Calculated properties

| formula | space group | case | theory | result |
|---|---|---|---|---|
| ScTaFe4 | F-43m | Hf substituting for Ta, 1 in 4 | PBEsol | electronic density of states near the Fermi level (within about 0.4 eV) 0.945 states/eV per atom; spin polarisation in the vicinity of the Fermi level -6.04 %; largest local magnetic moment (spin contribution) 1.708 Bohr magnetons |
| Ru3NiAl6 | No. 38 | neutral Ru vacancy (next to 9 Al, 4 Ni and 1 Ru), supercell of 30 atoms | r2SCAN | electronic density of states near the Fermi level (within about 0.4 eV) 0.274 states/eV per atom |
| YTaN2 | P63/mmc | - | PBEsol | electronic density of states near the Fermi level (within about 0.4 eV) 0.055 states/eV per atom |
| ordered ZrIn0.5Al0.5 | No. 119 | Ti substituting for Zr (site 1 of 2), on 1 of 18 sublattice sites | PBEsol | electronic density of states near the Fermi level (within about 0.4 eV) 0.645 states/eV per atom |